We ran PBEsol on W-for-Si substitution at the β-Si3N4(0001)/Si-terminated CoSi2(111) CSL interface (solute coverage 1 atom per 0.49 nm², 4:1 coincidence cell, 0° rotation, Si3N4 strained -1.2% and -1.2%) (remark: not checked against measurements; an idealized interface, with no sites tried inside the Si3N4) and found that its segregation energy from a substitutional site in bulk CoSi2 (negative if bound) (most stable site) is -0.09 eV. We ran RPBE on Al substituting for Co at the coincidence interface of Si-terminated CoSi2(111) with Ru(0001) (one solute atom per 0.86 nm², matched at 7:13 surface cells, rotated by 5.2°, Ru strained by 2% and 2%) (remark: not checked against measurements; an idealized interface, with no sites tried inside the Ru) and found that its segregation energy from a substitutional site in bulk CoSi2 (negative if bound) (most stable site) is -1.81 eV. When P substituting for Co at the coincidence interface of Si-terminated CoSi2(111) with Ta-terminated WC-type TaN(0001) (one solute atom per 0.86 nm², matched at 7:12 surface cells, rotated by 10.9°, TaN strained by -2.2% and -2.2%) is calculated with r2SCAN (remark: not checked against measurements; an idealized interface, with no sites tried inside the TaN), the segregation energy from a substitutional site in bulk CoSi2 (negative if bound) (most stable site) is -0.04 eV. We ran r2SCAN on Al substituting for Co at the Σ5 (310)[001] symmetric tilt grain boundary in fluorite CoSi2 (substituting on the most open Co site, one solute atom per 0.89 nm²) (remark: not checked against measurements; the solute relaxes over 1 Å off that site) and found that its segregation energy from a substitutional site in bulk CoSi2 (negative if bound) is -1.09 eV. We ran PBEsol on P substituting for Co at the coincidence interface of Si-terminated CoSi2(111) with Si-terminated 3C-SiC(111) (solute coverage 1 atom per 1.10 nm², 9:13 coincidence cell, 13.9° rotation, SiC strained 1.5% and 1.5%) (remark: not checked against measurements; an idealized interface, with no sites tried inside the SiC) and found that its segregation energy from a substitutional site in bulk CoSi2 (negative if bound) (most stable site) is -0.30 eV. We ran PBEsol on S substituting for Co at the coincidence interface of Si-terminated CoSi2(111) with N-terminated wurtzite AlN(000-1) (solute coverage 1 atom per 1.10 nm², 9:13 coincidence cell, 13.9° rotation, AlN strained 0.7% and 0.7%) (remark: not checked against measurements; an idealized interface, with no sites tried inside the AlN; the solute relaxes over 1 Å off that site) and found that its segregation energy from a substitutional site in bulk CoSi2 (negative if bound) (most stable site) is -0.42 eV. When Cu substituting for Co at the coincidence interface of Si-terminated CoSi2(111) with Ti(0001) (substituting on the most open Co site, one solute atom per 0.86 nm², matched at 7:12 surface cells, rotated by 10.9°, Ti strained by -2.2% and -2.2%) is calculated with r2SCAN (remark: not checked against measurements; an idealized interface, with no sites tried inside the Ti; the partner has distorted; the host has moments that may be an artifact; the interface was relaxed in a higher electronic state), the segregation energy from a substitutional site in bulk CoSi2 (negative if bound) is -0.01 eV. We ran r2SCAN+rVV10 on Co substituting for Si at the coincidence interface of Si-terminated CoSi2(111) with two sheets of graphene (substituting on the most open Si site, one antisite atom per 1.10 nm², matched at 3:7 surface cells, rotated by 10.9°, graphene strained by 0.1% and 0.1%) (remark: not checked against measurements; an idealized interface, with no sites tried inside the graphene; the antisite atom relaxes over 1 Å off that site) and found that its segregation energy from a substitutional site in bulk CoSi2 (negative if bound) is -0.91 eV.